{"formula": "WFeO₄Cl", "sg": "P4/nmm, #129", "xc": "r2SCAN+U+rVV10", "formation enthalpy [eV/atom]": -1.81}
{"formula": "RhMnF₆", "sg": "P1̄, #2", "xc": "r2SCAN+U", "formation enthalpy [eV/atom]": -2.27}